RuAgCuIn (space group Pmmm, #47) by LAK (remark: doubtful: it includes the strain energy of another functional's geometry) => enthalpy of formation 0.2 eV per atom